DFT results

With r2SCAN+rVV10, we obtain for Cs2SnIClBr2 (No. 6) a hole mass (harmonic mean over directions) of 1.763 m_e.
With rVV10, we obtain for AgSbS16F6 (No. 15) (remark: without LO-TO splitting) a highest zone-center phonon of 590 cm-1.
With PET-OMat-S (machine-learned potential), we obtain for ScBi2AlGaN5 (Cm) a volume of 15.2 Å³/atom.
With r2SCAN-L, we obtain for WGe2 (Fddd) a density of states within about 0.2 eV of the Fermi level of 0.456 states/eV per atom.